Computed values

At the r²SCAN+rVV10 level, a Cl atom (bonded to Cl) of intact adsorbed Cl2 on bare β-Si3N4(0001) (coverage 0.67 per nm²) (remark: the surface is metastable, as it has a lower form; at best metastable, as a reacted form is lower) shows a bond distance R(Cl–Cl) of 2.14 Å and a height h above the top non-H atom of the adsorbate-free slab of 2.9 Å.